Computed values

According to WC, MgLuNS (P4/mmm, no. 123) has a hole effective mass mh* harmonically averaged over directions of 0.296 m_e.

At the r2SCAN level, Cd3Te2Se (Cm, no. 8) shows an ω_max(Γ) of the simulation cell of 174.9 cm-1 and a ΔE_mix vs. R3m CdSe and R3m CdTe of 13.20 meV per atom.